At the hybrid DFT (HSE06) level, the complex formed by N at the O position and Mg at the Al position in alpha-alumina (charge +3, spin 1/2, about C1 symmetry) shows a net spin on all the Al atoms of 0.03 electrons, a net spin on all the Mg atoms of 0.01 electrons, a net spin on all the N atoms of 0.65 electrons and a net spin on all the O atoms of 0.31 electrons.
At the r²SCAN on HSE06 geometries level, the complex formed by Zr at the Al position and Ge at the Al position in AlN (aluminum nitride) (charge -1, spin 1/2, about Cs symmetry) shows a net spin on all the Al atoms of 0.14 electrons, a net spin on all the Ge atoms of 0.13 electrons, a net spin on all the N atoms of 0.26 electrons and a net spin on all the Zr atoms of 0.47 electrons.